- amorphous Ga-Zn oxide (Ga:Zn = 5:1), O atom (bonded to 3 Ga; 2.43 Å from the defect) at an O vacancy holding one H (charge +1; as H on metal; the missing O was bonded to 3 Ga; nearest metals Ga at 1.8 Å, Ga at 1.8 Å, Ga at 2.0 Å, Zn at 2.9 Å and Ga at 3.0 Å): HSE06 on r²SCAN geometries (remark: such values missed their lab check; a learned potential made the glass) ¹⁷O quadrupolar coupling constant C_Q 4.79 MHz
- a-In-Ga-O (cation ratio In:Ga = 2:1), O atom (bonded to 3 In and 1 Ga at 2.07 to 2.30 Å), defect-free, quenched sample 5: r²SCAN with semicore states (remark: such values missed their lab check; a learned potential made the glass) ¹⁷O quadrupolar coupling constant C_Q 2.72 MHz